Compound; System; Theory; Remark; Result
BPSG with an atomic ratio B:P:Si = 3:2:14 (modeled as Si₂₈B₆P₄O₇₅); one Ne atom, at one cell's bottleneck, in a ring of 4 Si, 1 B, 2 P and 7 O atoms, centred 2.02 Å from the nearest atom of the undisturbed glass, closest contact Ne to O 2.41 Å; PBE0-D3(BJ) on r2SCAN+rVV10 geometries; "not checked against measurements; the glass is a bond-switching model; the top is approximate, as no saddle converged"; "bottleneck energy of the easiest permeation path through the glass, relative to the permeant in vacuum 0.67 eV; migration barrier from the lowest-energy site to the highest saddle point on the most favorable path through the glass 0.75 eV"
amorphous SiO₂ (low density); one Ne atom, at one cell's bottleneck, in a ring of 9 Si and 9 O atoms, centred 2.68 Å from the nearest atom of the undisturbed glass, closest contact Ne to O 2.74 Å; r2SCAN+rVV10; "not checked against measurements; the glass is a bond-switching model"; "bottleneck energy of the easiest permeation path through the glass, relative to the permeant in vacuum -0.06 eV; migration barrier from the lowest-energy site to the highest saddle point on the most favorable path through the glass 0.07 eV; zero-point energy correction to the permeation barrier 0.01 eV"
P-doped silica glass (PSG, atomic P/Si = 1/8, Si₃₂P₄O₇₄ supercell); one Ar atom, at one cell's bottleneck, in a ring of 7 Si, 2 P and 9 O atoms, centred 1.83 Å from the nearest atom of the undisturbed glass, closest contact Ar to O 2.58 Å; PBE0-D3(BJ) on r2SCAN+rVV10 geometries; "not checked against measurements; the glass is a bond-switching model"; "bottleneck energy of the easiest permeation path through the glass, relative to the permeant in vacuum 1.47 eV; migration barrier from the lowest-energy site to the highest saddle point on the most favorable path through the glass 1.67 eV"
hydrogen-free silicon oxycarbide glass with 9 atomic percent carbon (simulated as Si₄₂C₁₀O₆₄); one CO2 molecule; r2SCAN+rVV10; "not checked against measurements; the glass is a bond-switching model; for the intact gas, which may also react with the glass; in some cells one of the path's saddles is unconfirmed, so the barrier may be too low"; "median Ea for permeation (highest transition state on the easiest route through the glass vs. the free gas, n = 5 cells) 0.35 eV; activation energy for permeation with ZPE correction (peak of the most favourable route through the glass, measured from the free gas, median across 5 cells) 0.39 eV; energy barrier for diffusion along the easiest path through the glass (highest point minus lowest-energy site, median of 5 supercells) 0.87 eV; zero-point-corrected migration barrier (maximum along the most favorable pathway through the glass, referenced to the deepest site, median of 5 simulation cells) 0.89 eV"
carbon-bridged OSG (SiCOH) with bridging CH₂:O = 1:3 (model Si₃₂C₁₆O₄₈H₃₂); one Ne atom, at one cell's bottleneck, centred 1.85 Å from the nearest atom of the undisturbed glass, closest contact Ne to H 2.07 Å; rev-vdW-DF2 on r2SCAN+rVV10 geometries; "not checked against measurements; the glass is a bond-switching model"; "bottleneck energy of the easiest permeation path through the glass, relative to the permeant in vacuum 0.12 eV; migration barrier from the lowest-energy site to the highest saddle point on the most favorable path through the glass 0.17 eV"
hydrogenated amorphous Si network (H₁₂Si₁₀₈) in which 10% of the atoms are H; one Ne atom, at one cell's bottleneck, in a ring of 8 Si atoms, centred 1.15 Å from the nearest atom of the undisturbed glass, closest contact Ne to H 2.02 Å; r2SCAN on r2SCAN+rVV10 geometries; "not checked against measurements; a learned potential made the glass; the top is approximate, as no saddle converged"; "bottleneck energy of the easiest permeation path through the glass, relative to the permeant in vacuum 2.26 eV; migration barrier from the lowest-energy site to the highest saddle point on the most favorable path through the glass 2.32 eV"
amorphous Si4O5N2; one HCl molecule, at one cell's bottleneck, in a ring of 8 Si, 4 N and 4 O atoms, centred 1.86 Å from the nearest atom of the undisturbed glass, closest contact H to O 2.03 Å; r2SCAN+rVV10; "not checked against measurements; a learned potential made the glass; for the intact gas, which may also react with the glass"; "bottleneck energy of the easiest permeation path through the glass, relative to the permeant in vacuum 2.85 eV; migration barrier from the lowest-energy site to the highest saddle point on the most favorable path through the glass 3.14 eV; zero-point energy correction to the permeation barrier 0.11 eV"
trigonally bonded (sp²) a-BN; one H2 molecule, at one cell's bottleneck, in a ring of 8 B and 8 N atoms, centred 2.03 Å from the nearest atom of the undisturbed glass, closest contact H to B 2.16 Å; PBE0-D3(BJ) on r2SCAN+rVV10 geometries; "not checked against measurements; the glass is a bond-switching model; for the intact gas, which may also react with the glass"; "bottleneck energy of the easiest permeation path through the glass, relative to the permeant in vacuum 0.43 eV; migration barrier from the lowest-energy site to the highest saddle point on the most favorable path through the glass 0.57 eV"
a-Nb₂O₅; one Ar atom; r2SCAN+rVV10; "not checked against measurements; a learned potential made the glass; in some cells the top is approximate, as no saddle converged"; "median Ea for permeation (highest transition state on the easiest route through the glass vs. the free gas, n = 5 cells) 2.29 eV; activation energy for permeation with ZPE correction (peak of the most favourable route through the glass, measured from the free gas, median across 5 cells) 2.32 eV; energy barrier for diffusion along the easiest path through the glass (highest point minus lowest-energy site, median of 5 supercells) 2.17 eV; zero-point-corrected migration barrier (maximum along the most favorable pathway through the glass, referenced to the deepest site, median of 5 simulation cells) 2.17 eV"
OSG (SiCOH) with one methyl group per Si atom (modeled as Si₂₂C₂₂O₃₃H₆₆); one CO molecule, at one cell's bottleneck, centred 1.5 Å from the nearest atom of the undisturbed glass, closest contact O to H 2.38 Å; r2SCAN+rVV10; "not checked against measurements; the glass is a bond-switching model"; "bottleneck energy of the easiest permeation path through the glass, relative to the permeant in vacuum 0.40 eV; migration barrier from the lowest-energy site to the highest saddle point on the most favorable path through the glass 0.60 eV; zero-point energy correction to the permeation barrier 0.04 eV"
amorphous fluorinated silicon oxide (SiOF) with 7 at.% fluorine (simulation cell Si₃₆F₈O₆₈); one HCl molecule, at one cell's bottleneck, in a ring of 11 Si and 11 O atoms, centred 1.74 Å from the nearest atom of the undisturbed glass, closest contact H to O 1.82 Å; PBE0-D3(BJ) on r2SCAN+rVV10 geometries; "not checked against measurements; the glass is a bond-switching model"; "bottleneck energy of the easiest permeation path through the glass, relative to the permeant in vacuum 1.06 eV; migration barrier from the lowest-energy site to the highest saddle point on the most favorable path through the glass 1.43 eV"
OH-containing amorphous SiO₂ (OH/Si molar ratio 1/6, cell composition Si₃₆O₇₅H₆); one triplet O2 molecule, at one cell's bottleneck, centred 2.37 Å from the nearest atom of the undisturbed glass, closest contact O to O 2.64 Å; r2SCAN+rVV10; "not checked against measurements; the glass is a bond-switching model; the search can miss sites where the gas takes an electron or reacts"; "bottleneck energy of the easiest permeation path through the glass, relative to the permeant in vacuum 0.11 eV; migration barrier from the lowest-energy site to the highest saddle point on the most favorable path through the glass 0.44 eV; zero-point energy correction to the permeation barrier 0.04 eV"
hydrogenated amorphous silicon carbide (SiC:H) with 42% H (modelled as Si40C44H60); one CH4 molecule, at one cell's bottleneck, centred 1.55 Å from the nearest atom of the undisturbed glass, closest contact H to H 1.59 Å; rev-vdW-DF2 on r2SCAN+rVV10 geometries; "not checked against measurements; the glass is a bond-switching model"; "bottleneck energy of the easiest permeation path through the glass, relative to the permeant in vacuum 1.73 eV; migration barrier from the lowest-energy site to the highest saddle point on the most favorable path through the glass 1.58 eV"
hydrogenated amorphous carbon (a-C:H) with 36% H (modelled as C96H54); one HCl molecule, at one cell's bottleneck, in a ring of 24 C atoms, centred 1.65 Å from the nearest atom of the undisturbed glass, closest contact H to C 1.62 Å; r2SCAN+rVV10; "not checked against measurements; the glass is a bond-switching model; for the intact gas, which may also react with the glass; a lower path may be missing"; "bottleneck energy of the easiest permeation path through the glass, relative to the permeant in vacuum 1.67 eV; migration barrier from the lowest-energy site to the highest saddle point on the most favorable path through the glass 2.30 eV; zero-point energy correction to the permeation barrier 0.06 eV"
organosilica glass (SiCOH) with Si:CH3 = 3:2 (model composition Si₂₇C₁₈O₄₅H₅₄); one CO2 molecule; rev-vdW-DF2 on r2SCAN+rVV10 geometries; "not checked against measurements; the glass is a bond-switching model; in some cells one of the path's saddles is unconfirmed, so the barrier may be too low, or a lower path may be missing, or what the saddle joins is unconfirmed, or the top is approximate, as no saddle converged"; "median Ea for permeation (highest transition state on the easiest route through the glass vs. the free gas, n = 5 cells) 0.12 eV; energy barrier for diffusion along the easiest path through the glass (highest point minus lowest-energy site, median of 5 supercells) 0.40 eV"
a-GeS₂; one He atom, at one cell's bottleneck, centred 2.49 Å from the nearest atom of the undisturbed glass, closest contact He to S 2.69 Å; r2SCAN on r2SCAN+rVV10 geometries; "not checked against measurements; a learned potential made the glass"; "bottleneck energy of the easiest permeation path through the glass, relative to the permeant in vacuum 0.30 eV; migration barrier from the lowest-energy site to the highest saddle point on the most favorable path through the glass 0.29 eV"
a-Al₂O₃; one He atom, at one cell's bottleneck, in a ring of 6 Al and 6 O atoms, centred 1.7 Å from the nearest atom of the undisturbed glass, closest contact He to O 2.06 Å; rev-vdW-DF2 on r2SCAN+rVV10 geometries; "not checked against measurements; a learned potential made the glass"; "bottleneck energy of the easiest permeation path through the glass, relative to the permeant in vacuum 1.55 eV; migration barrier from the lowest-energy site to the highest saddle point on the most favorable path through the glass 1.26 eV"
glassy SiO_x at x = 1.75 (Si₄₀O₇₀ structural model); one H2O molecule, at one cell's bottleneck, in a ring of 7 Si and 6 O atoms, centred 2.37 Å from the nearest atom of the undisturbed glass, closest contact H to O 1.94 Å; r2SCAN+rVV10; "not checked against measurements; the glass is a bond-switching model"; "bottleneck energy of the easiest permeation path through the glass, relative to the permeant in vacuum -0.05 eV; migration barrier from the lowest-energy site to the highest saddle point on the most favorable path through the glass 0.59 eV; zero-point energy correction to the permeation barrier 0.08 eV"
amorphous HfO2; one N2 molecule, at one cell's bottleneck, in a ring of 4 Hf and 4 O atoms, centred 1.88 Å from the nearest atom of the undisturbed glass, closest contact N to O 2.24 Å; r2SCAN+rVV10; "not checked against measurements; a learned potential made the glass; bonds of the glass change; for the intact gas, which may also react with the glass; a lower path may be missing"; "bottleneck energy of the easiest permeation path through the glass, relative to the permeant in vacuum 4.06 eV; migration barrier from the lowest-energy site to the highest saddle point on the most favorable path through the glass 2.73 eV; zero-point energy correction to the permeation barrier 0.06 eV"
a-SiCN:H with 39 at.% H (modeled as Si₃₆N₂₂C₂₈H₅₄); one CH4 molecule, at one cell's bottleneck, in a ring of 12 Si, 5 C and 7 N atoms, centred 1.4 Å from the nearest atom of the undisturbed glass, closest contact H to H 1.85 Å; PBE0-D3(BJ) on r2SCAN+rVV10 geometries; "not checked against measurements; the glass is a bond-switching model"; "bottleneck energy of the easiest permeation path through the glass, relative to the permeant in vacuum 1.65 eV; migration barrier from the lowest-energy site to the highest saddle point on the most favorable path through the glass 2.04 eV"
a-SiCN:H with 21 at.% H (modeled as Si₄₆N₃₂C₂₆H₂₈); one He atom, at one cell's bottleneck, in a ring of 10 Si, 6 C and 4 N atoms, centred 1.73 Å from the nearest atom of the undisturbed glass, closest contact He to H 1.93 Å; r2SCAN on r2SCAN+rVV10 geometries; "not checked against measurements; the glass is a bond-switching model"; "bottleneck energy of the easiest permeation path through the glass, relative to the permeant in vacuum 0.24 eV; migration barrier from the lowest-energy site to the highest saddle point on the most favorable path through the glass 0.23 eV"
a-TiO₂; one He atom, at one cell's bottleneck, in a ring of 4 Ti and 4 O atoms, centred 1.87 Å from the nearest atom of the undisturbed glass, closest contact He to O 2.00 Å; r2SCAN on r2SCAN+rVV10 geometries; "not checked against measurements; a learned potential made the glass"; "bottleneck energy of the easiest permeation path through the glass, relative to the permeant in vacuum 1.34 eV; migration barrier from the lowest-energy site to the highest saddle point on the most favorable path through the glass 1.13 eV"
SiOCN (amorphous, 11 at% H, model formula Si₄₀O₄₀N₁₈C₁₀H₁₄); one N2 molecule, at one cell's bottleneck, in a ring of 10 Si, 2 C, 2 N and 6 O atoms, centred 2.19 Å from the nearest atom of the undisturbed glass, closest contact N to H 2.31 Å; PBE0-D3(BJ) on r2SCAN+rVV10 geometries; "not checked against measurements; the glass is a bond-switching model; for the intact gas, which may also react with the glass"; "bottleneck energy of the easiest permeation path through the glass, relative to the permeant in vacuum 0.83 eV; migration barrier from the lowest-energy site to the highest saddle point on the most favorable path through the glass 1.15 eV"
low-k organosilicate glass (SiCOH) with a 1:3 CH3:Si ratio (Si₃₀C₁₀O₅₅H₃₀ supercell); one Xe atom; r2SCAN on r2SCAN+rVV10 geometries; "not checked against measurements; the glass is a bond-switching model; in some cells the top is approximate, as no saddle converged"; "median Ea for permeation (highest transition state on the easiest route through the glass vs. the free gas, n = 5 cells) 1.22 eV; energy barrier for diffusion along the easiest path through the glass (highest point minus lowest-energy site, median of 5 supercells) 1.33 eV"